First-principles data

NbSe2 (P63/mmc) by rVV10 => density of states within about 0.2 eV of the Fermi level 0.871 states/eV per atom
tetragonal HfCd (P4/nmm), (110) surface plane, 6.4 Å thick layer by GGA-PBE (remark: doubtful) => density of states within about 0.2 eV of the Fermi level 1.152 states/eV per atom
Pt2Mo-type VNi2, (001) surface plane, 3.8 Å thick layer by r²SCAN => density of states within about 0.2 eV of the Fermi level 1.844 states/eV per atom
orthorhombic Fe3Pd (Cmmm), (010) surface plane, 4.2 Å thick layer by WC => density of states within about 0.2 eV of the Fermi level 0.854 states/eV per atom, spin polarisation near the Fermi level -61.83 %, largest spin moment on one atom 2.923 μB
WIrO4 (Cmmm), (100) surface, 9.9 Å film by r²SCAN => density of states within about 0.2 eV of the Fermi level 0.604 states/eV per atom
orthorhombic Nb3V (Pmma), (100) surface plane, 8.0 Å thick layer by GGA-PBE => density of states within about 0.2 eV of the Fermi level 1.093 states/eV per atom
hexagonal WPb2 (P6_222), (0001) surface plane, 12.7 Å thick layer by GGA-PBE => density of states within about 0.2 eV of the Fermi level 0.832 states/eV per atom
tetragonal KFe2As2 (I4/mmm), (101) surface plane, 7.1 Å thick layer by GGA-PBEsol => density of states within about 0.2 eV of the Fermi level 0.808 states/eV per atom, spin polarisation near the Fermi level -54.78 %, largest spin moment on one atom 2.157 μB
tetragonal Pt2Si, (101) surface plane, 9.8 Å thick layer by r²SCAN => density of states within about 0.2 eV of the Fermi level 0.271 states/eV per atom
NiAl5 (Cmmm), (100) surface, 3.9 Å film by revPBE (remark: doubtful) => density of states within about 0.2 eV of the Fermi level 0.480 states/eV per atom
rock-salt LuS, (001) surface plane, 13.3 Å thick layer by r2SCAN+D3(BJ)+SOC => density of states within about 0.2 eV of the Fermi level 0.357 states/eV per atom
tetragonal LaPd2Sb2 (P4/nmm) by GGA-PBEsol => density of states within about 0.2 eV of the Fermi level 0.367 states/eV per atom